We ran RPBE on beryllium on a lattice site in alpha-Ge (at the measured lattice, charge -2, Td symmetry) and found that its mean distance from Be to 4 Ge neighbours (for the defect's Be, 64-site cell, one k-point) is 2.220 Å.